First-principles data

crystal	symmetry	case	method	remark	result
a shorted capacitor of polar (Pca21) Hf0.5Zr0.5O2 (001) between W(110) electrodes	-	8 cation planes thick, ordered alloy, bcc W strained to fit the film, abrupt single-domain model, polarization counted from cubic fluorite, with Sc in place of all the outermost cations and 1/2 O removed for each outermost cation at its top interface, polarized away from the top interface	PBEsol with a finer k-mesh on r²SCAN+rVV10 geometries	the same calculation in HSE06 missed its lab check	electron barrier Φ_e at the interface with negative bound polarization charge 2.09 eV; Φ_n (P pointing toward the interface) 1.77 eV; hole Schottky barrier height with polarization pointing away from the interface 1.96 eV; p-type SBH (polarization into the interface) 2.28 eV
HfZrO4	Pc	Y on Zr's site, polar orthorhombic phase, Hf and Zr in alternate (001) planes, charge 0, spin 1/2, about C1 symmetry, nucleus: Hf with 7 O at 2.03 to 2.28 Å, 4.53 Å from the atom with the most spin	hybrid DFT (HSE06)	a lower, rearranged state exists; the isotropic part lacks core polarization	¹⁷⁷Hf HFC principal value A_ii (lowest in magnitude) -0.27 MHz; ¹⁷⁷Hf principal hyperfine coupling constant (middle by magnitude) -0.43 MHz; ¹⁷⁷Hf A-tensor eigenvalue of largest magnitude 5.61 MHz
Al–Cl bond cleavage in adsorbed AlCpCl2 to AlCpCl* + Cl* on RhAl(110) with mixed Al/Rh termination	-	-	optB88-vdW//rev-vdW-DF2	the same calculation in rev-vdW-DF2 missed its lab check; an adsorbate's ring lies on the surface, and has nearly left its metal	activation energy from the adsorbed reactant 0.26 eV
oxidation of the Si-Si bond of SiH2F-SiH3 (Si cluster model) by H2O2(aq) with F⁻(aq)	-	stepwise oxidation mechanism, with 3 additional explicit waters, etchant as a preformed complex at 1 M	LC-ωPBE-D3(BJ)/SMD//B3LYP-D4	this method missed its lab check	Gibbs energy change ΔG for forming the prereaction complex from the separated reactants at 25 °C 13.2 kJ/mol; Gibbs energy of the addition intermediate at 25 °C measured from the isolated reactants 15.2 kJ/mol; free energy of the second transition state (formation of the Si-O bond, cleavage of the Si-Si and O-O bonds and 2 hydrogen transfers) with respect to the isolated reactants at 25 °C 72.9 kJ/mol; ΔG of the product complex vs. separated reactants (25 °C) -533.3 kJ/mol
amorphous Ga-Zn oxide (Ga:Zn = 1:2)	-	O atom (bonded to 1 Ga and 3 Zn; 3.45 Å from the defect) at interstitial H (charge -1; as H on metal; nearest metals Zn at 1.6 Å, Zn at 1.6 Å, Ga at 3.0 Å, Zn at 3.5 Å and Zn at 3.6 Å)	LAK on r²SCAN geometries	such values missed their lab check; a learned potential made the glass; usually not the lowest form at this charge; includes a lasting rearrangement of the glass	C_Q(¹⁷O) -2.35 MHz
H-transfer step from adsorbed CH3C(CH2)OH to the Ir(100) surface, CH3C(CH2)OH* → CH3C(CH)OH* + H*	-	-	rev-vdW-DF2	-	length of the breaking C-H bond in the transition state 1.52 Å; modulus of the imaginary harmonic frequency of the transition structure on a rigid slab 793 cm^-1; q_ads(TS), net Bader charge -0.20 e; ΔE_ZPE‡ for the forward reaction -0.13 eV
wurtzite zinc monoxide	P63mc	Pd incorporated on the Zn sublattice (Pd(Zn)), charge +2, spin 1, about C3v symmetry, nucleus: O with 4 Zn at 1.94 to 1.98 Å, 4.97 Å from the atom with the most spin, mean of 6 alike	r²SCAN on HSE06 geometries	in a test radical the isotropic part was over 25% off the all-electron value	isotropic ¹⁷O hyperfine constant A_iso -1.91 MHz; ¹⁷O anisotropic hfi parameter (A∥ − a)/2 -1.50 MHz
amorphous In-Ga-O with In:Ga = 1:1	-	Ga atom (bonded to 4 O; 3.89 Å from the defect) at interstitial H (charge -1; as H on metal; nearest metals In at 1.8 Å, In at 2.1 Å, In at 3.1 Å, Ga at 3.3 Å and Ga at 3.3 Å)	HSE06 on r²SCAN geometries	such values missed their lab check; a learned potential made the glass; usually not the lowest form at this charge; includes a lasting rearrangement of the glass; the sign means little, as η is near 1	⁷¹Ga quadrupolar coupling constant C_Q 16.9 MHz
reaction TiCpCl2* → TiCl2* + (Cp)* on Si/Ti-terminated Ti5Si3(0001)	-	-	harmonic transition-state theory on optB88-vdW//rev-vdW-DF2	the same calculation in rev-vdW-DF2 missed its lab check on barriers; the program warned about an electronic state	log10 of the reverse rate coefficient in s⁻¹ per surface site at 300 °C, for unit coverages of the reacting species 8.6
amorphous In-Ga-Zn oxide (In:Ga:Zn = 2:3:1)	-	O atom (of a hydroxyl; neighbours Zn at 2.01 Å (which has 5 O), Ga at 2.16 Å (5 O), In at 2.31 Å (5 O); H at 0.967 Å; 0.97 Å from the defect) at interstitial H (charge -1; as a hydroxyl; nearest metals Zn at 2.4 Å, In at 2.5 Å, In at 2.5 Å, Ga at 2.7 Å and Ga at 2.7 Å)	HSE06 ΔSCF on r²SCAN geometries	a learned potential made the glass; metals trap two of the electrons, and in HSE06 such forms are almost never as stable as charge +1; without the cell's charged background, about 0.2 eV higher per unit of positive charge	ΔBE(O 1s) relative to the O mean in the defect-free film 0.98 eV
Ru(CH3C(CH)C(CH2)CH3)(CO)3(ad) → Ru(CO)3(ad) + CH3C(CH)C(CH2)CH3(ad) on RuAl(110) (Al/Ru termination)	-	-	RPBE//rev-vdW-DF2	the barrier may be far too high, as the path may not begin at the reactant's lowest pose	activation energy from the adsorbed reactant 0.74 eV
carbon	Fd-3m	H–Al complex (H(i)–Al(C)), spin state with total moment 1 μB for defect charge -1 and 0 μB for defect charge -2	DFT (r2SCAN)	the pair isn't bound at some charges; such values missed their lab check	relaxation energy in charge state -1, from the equilibrium geometry of charge state -2 0.18 eV; HR factor, q = -1, starting at the q = -2 geometry 2.2; accepting-mode phonon energy ħΩ for charge state -1, along the -1/-2 configuration coordinate 81 meV; relaxation energy in charge state -2, from the equilibrium geometry of charge state -1 0.20 eV; HR factor, q = -2, starting at the q = -1 geometry 2.4; accepting-mode phonon energy ħΩ for charge state -2, along the -1/-2 configuration coordinate 84 meV
clean Pt(111)	-	ordered monolayer of the amine C8H19N (R-NH2 → RNH2*, R = octyl), 1-molecule cell, 3.75 molecules/nm²	rev-vdW-DF2	this kind of calculation missed its lab check; such changes were mostly too negative	coating-induced work function change -3.16 eV
Re-doped β-Ga2O3 (C2/m, 4.17% of Ga sites substituted, 1.6×10²¹ cm⁻³)	-	neutral dopants periodically arranged on C_s sites with 6-fold oxygen coordination, undoped lattice constants from r2SCAN, SOC omitted	DFT (r2SCAN)	not checked against measurements; dopant states pin the Fermi level, so the carrier count is an estimate	calculated mean height above the valence band edge of the majority-spin impurity band in the forbidden gap 2.46 eV; calculated in-gap impurity band minimum above the VBM (majority spin) 2.27 eV; calculated energy from the top of the valence band to the top of the majority-spin impurity band within the bandgap 2.64 eV; fractional occupation of the majority-spin impurity band in the band gap 100 %; weight of the majority-spin in-gap impurity states on the Re site 77 %; fraction of the majority-spin in-gap impurity band localized on the nearest neighbors of Re 14 %
amorphous In-Ga-O with In:Ga = 1:2	-	O atom (bonded to 3 Ga at 1.87 to 2.04 Å), defect-free, melt-quenched sample 4	LAK on r²SCAN geometries	such values missed their lab check; a learned potential made the glass	C_Q(¹⁷O) 5.77 MHz
amorphous In-Zn-O with In:Zn = 1:2	-	In atom (bonded to 6 O at 2.08 to 2.31 Å), defect-free, melt-quenched sample 5	LAK on r²SCAN geometries	such values missed their lab check, which had only other elements; a learned potential made the glass	indium-115 quadrupolar coupling C_Q 196 MHz
the reaction Si2H6* → SiH3SiH2* + H* on Mo(321) precovered with 5.4 Si per nm²	-	1.11 nm² cell	optB88-vdW//rev-vdW-DF2	the same calculation in rev-vdW-DF2 missed its lab check on clean surfaces' barriers	TS energy vs. gas-phase reactant -2.52 eV
interphase-boundary diffusion of Si along the coincidence-matched Cu(111)/Ru(0001) interface	-	13:12 interface supercell, azimuthal rotation 16.1°, misfit strain of -2.7% and -2.7% taken up by Ru	RPBE	the same calculation in r2SCAN missed its lab check; an idealized interface	solute segregation energy from the preferred site in bulk copper (negative for binding) -0.50 eV
OH/Si(111) at 1 ML coverage (one OH on every topmost Si)	-	etch step (*Si)3Si(OH) + HF(g) + HF(g) → (*Si)3SiF + HF(g) + H2O(g) (HF replacing OH, with a second HF as the proton's relay), computational cell spanning 1.15 nm² in the surface plane	r²SCAN+rVV10	not checked against measurements	ΔE_ads of the co-adsorbed reactant pair (negative if favorable) -1.69 eV; reaction energy ΔE_r (free reactants → free products) -0.31 eV; reaction energy before product desorption (relative to isolated reactants) -1.75 eV; product desorption energy (total for both gas molecules) 1.44 eV
Ga3AlP4	P-43m	Ba on Al's site, an ordered alloy	DD-RSH-CAM	this method missed its lab check on levels	E_ZPL (electron capture, initial charge 0) 1.39 eV; Franck–Condon shift for electron capture at charge 0 0.31 eV; average phonon energy for electron capture in charge state 0 20 meV; classical nonradiative multiphonon (NMP) barrier for electron capture in charge state 0 0.93 eV; luminescence peak if a centre of charge 0 captures an electron radiatively 1.08 eV; FWHM at 300 K of the luminescence from electron capture by a centre of charge 0 0.31 eV
OSG (SiCOH) with one methyl group per Si atom (modeled as Si22C22O33H66)	-	reaction Si-CH3 + HBr → Si-Br + CH4 of one molecule with one Si-CH3 bond, single site chosen for a low-energy transition state: bond length 1.85 Å, Si under attack with 2 O and 2 C neighbors, departing C with 3 H and 1 Si neighbors and angles to the bond of 111°, 111° and 113°	r²SCAN on r²SCAN+rVV10 geometries	barely checked against measurements; the glass is a bond-switching model; probably about 0.2 eV too low, to judge by coupled cluster on molecules	E(TS) − E(free molecule) − E(empty glass) 1.28 eV; energy barrier relative to the most stable pre-reaction complex at the bond 1.32 eV
an N dangling bond (backed by three Ga) near the interface of Al2O3 on GaN(0001)	-	1.1 Å into the GaN from interface 2, the N face, (000-1), of GaN against Al2O3, total charge 0, reaction: N• + H2 → N-H + H	LC-ωPBE	one path at one site in one model; not checked against measurements	E(separated products) − E(separated reactants) -0.40 eV
O vacancy near the interface of amorphous SiO2 on one-layer MoS2	-	within a-SiO2, 3.5 Å beyond interface 2, first shell of 2 Si	HSE06+D3(BJ)	one site in one model; a metastable level; includes a wider rearrangement of the stack; not converged with the cell's size; this method missed its lab check; includes rebonding	configuration-coordinate difference ΔQ between the +1 and 0 charge states 18.4 amu^½ Å
magnesium aluminium oxide spinel	Fd-3m	Ir incorporated on the Mg sublattice (Ir(Mg))	DD-RSH-CAM	-	E_ZPL (electron capture, initial charge +1) 5.27 eV; Franck–Condon shift for electron capture at charge +1 1.51 eV; average phonon energy for electron capture in charge state +1 83 meV; S (Huang–Rhys, lower bound) for e⁻ capture at q = +1 18.2; classical nonradiative multiphonon (NMP) barrier for electron capture in charge state +1 2.34 eV; luminescence peak if a centre of charge +1 captures an electron radiatively 3.76 eV